Computed values

RPBE on rescaled r2SCAN geometries gives neutral Va_V in Al1 C1 V2 (P63/mmc, no. 194) (referenced to elemental V) (remark: not checked against measurements) a defect formation enthalpy ΔHf of 3.5 eV.